Calculated properties

formula & space group & case & theory & result \\
\hline
titanite-type CaGe2O5 & C2/c & boron substituting for germanium (B_Ge) (4-fold site), 1 in 8 & DFT (PBEsol) & M_tot per cell 0.999 Bohr magnetons; largest single-site spin moment (m_max) 0.287 Bohr magnetons \\
LaHf2Ir2 & I4/mmm & - & r2SCAN meta-GGA & unit cell dimension a 4.507 angstrom; unit-cell edge length c 11.04 angstrom; density ρ 13.04 g/cm3; ⟨dNN⟩ 2.816 angstrom; shortest interatomic distance 2.641 angstrom \\
ZrAuCuNi3 & R3m & - & EAM (force field) & average volume per atom 13.4 Å3/atom \\
LaAgGeTe3 & P21/m & neutral tellurium-on-germanium antisite defect (Te_Ge), 24-atom cell & DD-RSH-CAM & calculated maximum gap around the Fermi energy 0.702 eV; calculated energy separation between the highest filled and lowest empty states 0.702 eV \\